Simulation summary

crystal; space group; case; theory; remark; result; experiment
Ag3Sn2Ge3P6; I-43m; -; r²SCAN; -; energy of formation -0.07 eV/atom; -
Bi2Pb2Te5; #164; -; vdW-DF3-opt2; -; "density 7.74 g/cm³; energy above competing phases 62 meV/atom; states at Fermi level 0.08 per eV per atom"; Bi2Pb2Te5 (Pb2Bi2Se5 type, P-3m1): density 8.1 g/cm³ (film, from lattice parameters, electron diffraction)
tetragonal double perovskite GaSr2SbO6; -; -; r²SCAN; -; net moment 0.00 μB/atom; -
PtGe7Te16; #82; -; HSE06; -; calculated band gap 0.00 eV; -
Y2GeO5 (yttrium oxyorthogermanate); #15; (10-1) slab; r²SCAN; -; surface energy 1.01 J/m2; -
ZnK2GeO4; #29; -; an optimally tuned hybrid with spin-orbit coupling; -; calculated band gap 6.25 eV; -
Lu7Y8RuO32; #8; -; PBE0; the magnetic order is undecided; net moment 0.10 μB/atom; -
ZnErCsSe3(010); #63; -; r²SCAN; 4f levels left out; ionization energy 2.88 eV; -
HgTi3N2; P63/mmc; -; r²SCAN; -; "shear modulus 111 GPa; Young's modulus 277 GPa"; -
Ge2Te; Cmcm; -; rVV10; -; "mean surface energy of the equilibrium shape 0.42 J/m²; share of the equilibrium shape on its main form of face 47 %; flatness of the equilibrium shape 1.98; elongation of the equilibrium shape 1.12; sphericity of the equilibrium shape 0.85; formation energy of a 5 nm particle 0.117 eV per atom"; -
MgCr2S4; Fd-3m; -; r²SCAN; -; net moment 0.86 μB/atom; -
GaFe5; #65; -; r²SCAN; -; net moment 2.19 μB/atom; -